Simulation summary

Formula	System	Functional	Remark	Shortest Co-Ga bond length between adsorbate and surface [angstrom]	Shortest C-Ga bond length between adsorbate and surface [angstrom]	Shortest O-Ga bond length between adsorbate and surface [angstrom]	Shortest C-O bond length between adsorbate and surface [angstrom]	Largest change in Co-C bond length on adsorption [angstrom]	Largest change in C-O bond length on adsorption [angstrom]
dicobalt hexacarbonyl tert-butylacetylene adsorbed on bare β-Ga2O3(010)	adsorbed without dissociation, 0.73/nm²	r2SCAN+rVV10	the surface is metastable, as it has a lower form	2.46	2.30	1.98	1.34	0.176	0.108